Sc2GeTe (R3m) by DFT (PBEsol) -> D(E) averaged from about 0.2 eV below to about 0.2 eV above EF 0.299 states/eV per atom, mean Fermi velocity ⟨vF⟩ 4.106 10⁵ m/s, isotropic shear modulus μ (Hill approximation) 35.46 GPa, Hill-averaged Young's modulus 91.54 GPa, free-carrier plasma energy averaged over all directions 2.542 eV, unscreened plasma energy in the basal plane 2.320 eV
Ag₂AuZr (I-4m2) by PET-OMAD-S (machine-learned potential) -> C44 71.45 GPa, νH 0.386, vL (polycrystal) 3.811 km/s, transverse sound velocity vt of the polycrystalline aggregate 1.640 km/s, ΘD (elastic) 211.4 K